ScIn3Ga4O12 (space group C2/m) / r2SCAN+D3(BJ) (remark: doubtful: it includes the strain energy of another functional's geometry) / mixing enthalpy with respect to P63/mmc InGaO3 and P63/mmc ScGaO3 7.915 meV per atom
Ag3Pd13 (space group Amm2), V_Pd⁰ defect (site 3 of 7), 32-atom simulation cell / r2SCAN meta-GGA / average outward relaxation of the first-neighbor shell around the defect -0.041 Å / displacement d_max of the most displaced host atom 0.086 Å
GaIn5N4As2 (space group P1) / r2SCAN meta-GGA / density of states within about 0.4 eV of the Fermi energy 0.063 states/eV per atom
GaIn7Te3Se5 (space group P3m1), Te_In⁰ defect (site 2 of 7), 48-atom simulation cell / r2SCAN+D3(BJ) / computed largest E_g near the Fermi energy 0.276 eV / computed energy gap between occupied and unoccupied states 0.276 eV
layered hexagonal MoMgN2, Pt_Mg defect, 1-in-8 replacement / r2SCAN meta-GGA / unit-cell edge length a 2.917 Å / c 10.65 Å / doped-site bond distance d_avg, averaged over the 6 nearest neighbours 2.216 Å / relative change in volume per atom 1.650 %
AlTi4GeN2(11-20) surface (space group P-6m2), 4.5 Å thick layer / r2SCAN meta-GGA / average nearest-neighbor distance 2.154 Å / slab thickness between the outermost nuclei 2.897 Å / min. internuclear distance 1.927 Å
SrMgZn (space group P31m), neutral Mg vacancy, 27-atom cell, from the pure elements / DFT (PBEsol) / formation enthalpy 0.92 eV
Sn2BaCs2S4(010) surface (space group C2/m), 4.1 Å thick layer / HSE06 hybrid DFT / computed band gap 1.97 eV
Fe13Si2 (space group C2/m), (100) surface, 11.3 Å film / WC / density of states within about 0.2 eV of the Fermi energy 0.938 states/eV per atom / spin polarisation near the Fermi level -4.16 % / largest single-site spin moment (m_max) 2.613 μB
CoTeBr (space group C2/m), free-standing 2D crystal, 3-layer / r2SCAN+rVV10 / cleavage energy E_cl 0.32 J m-2
RuIr4Cr (space group Amm2) / MACE-MPA-0 (machine-learned potential) / formation energy from the elements -0.11 eV per atom
ZrHfGe2As2 (space group P4mm), V_As⁰ defect (5-fold site), 24-atom supercell, referenced to the pure elements / DFT-LDA (remark: doubtful: it includes the strain energy of another functional's geometry) / formation enthalpy 2.83 eV
galena (lead sulfide) (space group Fm-3m), Y_Pb defect, 1-in-16 replacement / DFT (PBEsol) (remark: doubtful) / substitution energy -3.27 eV
Bi2Si3O9 (space group P63/m), Ag_Bi defect, 1-in-4 replacement / HSE06 hybrid DFT / computed largest E_g near the Fermi energy 3.752 eV / computed energy gap between occupied and unoccupied states 1.246 eV / M_tot per cell 2 μB / largest single-site spin moment (m_max) 0.699 μB
Cu8Se(100) surface (space group I4/mmm), 3.9 Å thick layer / HSE06 hybrid DFT (remark: doubtful) / density of states within about 0.2 eV of the Fermi energy 0.186 states/eV per atom
Pt3Pd3W2 (space group C222) / MACE-MPA-0 (machine-learned potential) / formation energy from the elements -0.16 eV per atom